Computed values

Formula & Symmetry & Case & Method & Remark & Average nearest-neighbor outward relaxation at the defect site [Å] & Maximum displacement of a host atom from its unrelaxed position [Å] \\
\hline
LiFeO$_3$ & #1 & $\mathrm{V_{O}}$ (q = 0) center (site 6 of 6), 30 atoms/cell & DFT-r2SCAN & not the ground state & 0.194 & 0.468 \\
GaAl3N4 & P-4m2 & neutral Al vacancy (site 1 of 2), 32-atom cell & DFT-r2SCAN & - & 0.345 & 0.349 \\
Y$_4$SbBi$_3$ & #13 & $\mathrm{V_{Bi}}$ (q = 0) center (site 1 of 3), 32 atoms/cell & DFT-r2SCAN & - & 0.032 & 0.039 \\
MnCu3Al4 & P4/mmm & neutral Mn-on-Cu antisite (next to 8 Al and 6 Cu), 32-atom cell & DFT-r2SCAN & - & -0.018 & 0.042 \\